Sr4Ca6PdIr3 (P1)
functional: LDA
remark: doubtful: it includes the strain energy of another functional's geometry
mixing enthalpy with respect to C2/m Sr2Ca3Ir2 and C2/m Sr2Ca3Pd2: -8.669 meV per atom